Computed values

According to PBEsol, Cs<sub>5</sub>AgSe<sub>2</sub>S in Cm (remark: doubtful: it includes the strain energy of another functional's geometry) has a ΔE<sub>mix</sub> vs. P31m Cs<sub>5</sub>AgSe<sub>3</sub> and P31m Cs<sub>5</sub>AgS<sub>3</sub> of -0.250 meV/atom.